C₈H₁₄CuN₄O₆ (P2₁, No. 4) by r2SCAN+rVV10 => electron mass (along a) 28 m_e